DFT results

With HSE06@PBE, we obtain for a nanosheet of O₄SSn (+1% in-plane biaxial strain) a calculated smallest direct gap of 5.597 eV. With r2SCAN meta-GGA, we obtain for TiTaNbC3 (space group P3m1) (on the lattice of VTaNbC3) a density of states within about 0.2 eV of the Fermi level of 0.300 states/eV per atom. With DFT (PBEsol), we obtain for monoclinic AuCu₃Ge₄ (space group P2/m) an energy of formation of 0.0 eV per atom. Calculations on tetragonal MgO₅Zn₄ (space group I-4) (biaxially strained by -2% in the (001) plane) with DFT (PBEsol) yield a volume of 12 Å³ per atom. With DFT (PBE), we obtain for Pd4GeSi3 (space group Pm) a density of states within about 0.2 eV of the Fermi level of 0.256 states/eV per atom. With PBE0@PBE, we obtain for GeSiO4 (space group P21) (+1.6% uniaxial strain along [001], other dimensions held) a calculated band gap of 6.9 eV. With PBE+U, we obtain for triclinic CaCoF₆K (space group P1) a net moment of 0.4 μB per atom. Calculations on orthorhombic O₆SbSn₂Tl (space group Amm2) with DFT (PBEsol) yield a mean electron mass of 0.43 electron masses.